{"formula": "SnCl2⁻ + C2H4⁺ ion-pair channel of gas-phase SnCl2(C2H4) under electron impact", "xc": "PBE0-D3(BJ)//ωB97X-D3(BJ)", "remark": "not checked against measurements", "thermochemical threshold E_th(0 K) [eV]": 8.98}